transition-state theory on rev-vdW-DF2//r2SCAN+rVV10 run on amorphous SiO2 with 4.1 OH/nm², reaction O-H* + Hf(MeCp)2Me(OMe) → O-Hf(MeCp)2Me* + MeOH (Hf(MeCp)2Me(OMe) = methoxo(methyl)bis(methylcyclopentadienyl)hafnium) at a full inhibitor layer of acetic acid (bound by AcOH + OH* → C2H3O2* + H2O; 3.4 per nm²), 1.45 nm² slab cell, gas phase at 10 Pa (remark: not checked against measurements; a spectator ligand has slipped on or left its metal; from a constrained structure, not a true saddle; one patch of a glass that a learned potential made; the slab has a lower form; with estimated vibrations) finished: log10 of the net rate per site in s⁻¹ at 150 °C, for this reaction in the absence of competing ones = -21.5, log10 of the net rate per site in s⁻¹ at 250 °C, for this reaction in the absence of competing ones = -18.3, log10 of the net rate per site in s⁻¹ at 350 °C, for this reaction in the absence of competing ones = -16.2